Calculated properties

Formula & Theory & Remark & Result \\
\hline
Ru(c-C(CH2CH2)CHCHCHCHCH)(CH2CHCHCH2) adsorbate on the (10-15) facet of Ru & RPBE//rev-vdW-DF2 & the same calculation in rev-vdW-DF2 missed its lab check; a bond is so stretched that an adsorbate may be little more than its pieces; some starts fell apart, so it may be short-lived & reaction energy of formation from solid ruthenium, gaseous CH4 and gaseous H2 12.38 eV \\
CH3C* → CH2C* + H* on Co(0001) & RPBE//rev-vdW-DF2 & - & activation energy from the adsorbed reactant 0.89 eV \\